DFT results

The neutral Br vacancy in rock-salt LiBr (neutral charge state, unpaired electrons: 1) was studied in RPA+ on r2SCAN's orbitals (remark: this method missed its lab check), where its formation energy referenced to half an isolated Br2 molecule equals 4.73 eV.

Within RPA+ on HSE06's orbitals, a neutral F vacancy in NaF (rock-salt, charge 0, unpaired electrons: 1) (remark: not checked against measurements) is found to have a formation energy referenced to half an isolated F2 molecule of 7.09 eV.

Within HSE, a neutral O vacancy in BaO (rock-salt, charge 0) (remark: this method missed its lab check) is found to have a formation energy referenced to half an isolated O2 molecule of 6.09 eV.

The neutral F vacancy in rock-salt LiF (neutral charge state, unpaired electrons: 1) was studied in RPA+ on r2SCAN's orbitals (remark: not checked against measurements), where its formation energy referenced to half an isolated F2 molecule equals 7.55 eV.

A neutral O vacancy (on the site with bonds of Ga 1.89, Ga 1.89, Zn 2.00, Zn 2.34 Å) in InGaZnO4 (ordered crystalline, charge 0) was studied in CCSD(T) embedded in RPA+ (remark: this method missed its lab check), where its formation energy referenced to half an isolated O2 molecule equals 5.12 eV.

A Schottky pair in RbCl (rock-salt) was studied in RPA+ on HSE06's orbitals, where its formation energy with the defects far apart and fully ionised equals 2.36 eV.

The neutral O vacancy (on the site with bonds of Hf 2.03, Hf 2.14, Hf 2.14 Å) in polar orthorhombic HfO2 (neutral charge state) was studied in RPA+ on HSE06's orbitals (remark: this method missed its lab check), where its formation energy referenced to half an isolated O2 molecule equals 6.96 eV.

Within r²SCAN, a neutral O vacancy (on the site with bonds of Zr 2.13, Hf 2.13, Hf 2.25, Zr 2.26 Å) in HfZrO4 (ordered ferroelectric, charge 0) (remark: this method missed its lab check) is found to have a formation energy referenced to half an isolated O2 molecule of 6.44 eV.

A neutral Cl vacancy in SrCl2 (fluorite-type, charge 0, unpaired electrons: 1) was studied in RPA+ on HSE06's orbitals (remark: this method missed its lab check), where its formation energy referenced to half an isolated Cl2 molecule equals 5.00 eV.

A Schottky pair in rock-salt RbI was studied in RPA+ on r2SCAN's orbitals, where its formation energy with the defects far apart and fully ionised equals 2.17 eV.

The neutral I vacancy in rock-salt LiI (neutral charge state, unpaired electrons: 1) was studied in CCSD(T) embedded in RPA+ (remark: this method missed its lab check), where its formation energy referenced to half an isolated I2 molecule equals 4.27 eV.

Within RPA+ on HSE06's orbitals, the neutral O vacancy in garnet Al5Y3O12 (neutral charge state) (remark: this method missed its lab check) is found to have a formation energy referenced to half an isolated O2 molecule of 7.03 eV.

Within CCSD(T) embedded in RPA+, a neutral O vacancy in SiO2 (α-quartz, charge 0) (remark: this method missed its lab check) is found to have a formation energy referenced to half an isolated O2 molecule of 5.93 eV.

Within HSE, the neutral Br vacancy in rock-salt KBr (neutral charge state, unpaired electrons: 1) (remark: this method missed its lab check) is found to have a formation energy referenced to half an isolated Br2 molecule of 4.31 eV.

The neutral F vacancy in fluorite-type BaF2 (neutral charge state, unpaired electrons: 1) was studied in CCSD(T) embedded in RPA+ (remark: not checked against measurements), where its formation energy referenced to half an isolated F2 molecule equals 6.89 eV.

A Schottky pair in rock-salt SrS was studied in r²SCAN (remark: not checked against measurements), where its formation energy with the defects far apart and fully ionised equals 5.54 eV.